Calculations on a SrGa5(11-21) slab (space group No. 191) with r2SCAN+rVV10 yield a work function of 3.84 eV.

Calculations on a Sc3TiNi4(104) slab (space group No. 123) (ISPIN = 1) with r²SCAN yield a work function of 3.65 eV.

With r²SCAN, we obtain for the (001) surface of ScMo (space group P4/nmm) a work function of 2.91 eV.

With PBEsol, we obtain for the (211) surface of W2B (space group I4/mcm) a work function of 4.88 eV.